Calculated properties

| Formula | Space group | System | Functional | Remark | Result | experimental value |
|---|---|---|---|---|---|---|
| rhombohedral Ge9Si | R3m, rhombohedral | - | PET-OMAD-S (machine-learned potential) | - | volume 22.5 Å³/atom | - |
| cubic Mo | Im-3m, cubic | - | DFT-PBE | - | elastic constant C44 104.2 GPa; Poisson's ratio (Hill average) 0.297; longitudinal speed of sound in a polycrystal 6.436 km/s; transverse speed of sound in a polycrystal 3.460 km/s; elastic Debye temperature 458.6 K | C44 109.2 GPa (single crystal, 273 K), Poisson's ratio 0.32, longitudinal speed of sound 6.29 km/s (293 K), transverse speed of sound 3350 m/s, or 3.35 km/s (bcc), Debye temperature 377 K (b.c.c., 298 K) |
| TaW2MoS8 | Pmm2 | - | rev-vdW-DF2 | - | formation energy -1.04 eV/atom | - |
| orthorhombic GaB3SbAs3 | Ima2, orthorhombic | Cm-ordered, unlike-pair fraction 42% | MACE-MPA-0 (machine-learned potential) | - | energy relative to the R3m order 25.72 meV/atom | - |
| tetragonal Fe3Ni2 | I4/mmm, tetragonal | - | EAM (force field) | doubtful: it relaxed to a cell whose proportions differ from the given one's by over 8% | volume 11.6 Å³/atom | - |
| monoclinic In5GaAl2N8 | Cm, monoclinic | biaxially strained by -3.6% in the (001) plane | DFT-PBEsol | - | hole mass (harmonic mean over directions) 0.279 m_e; energy relative to the unstrained cell 30.23 meV/atom; mean in-plane stress, positive in tension -10.07 GPa | - |
| rhombohedral Hf2ZrTi2N5 | R-3m, rhombohedral | -0.75% axial strain in the [0001] direction | DFT-PBE | - | lattice constant a 3.159 Å; lattice constant c 37.97 Å; density 9.319 g/cm³; mean distance to the nearest neighbour 2.202 Å; shortest distance from N to its first shell of neighbours 2.170 Å; longest distance from N to its first shell of neighbours 2.262 Å | - |
| tetragonal Ru2Si3 | - | -3% axial strain in the [001] direction | HSE06@PBE | - | calculated smallest direct gap 0.696 eV | unstrained Ru2Si3 (tetragonal (high-temperature), P-4c2): band gap 0.44 eV (high-temperature phase, from resistivity, resistivity vs temperature) |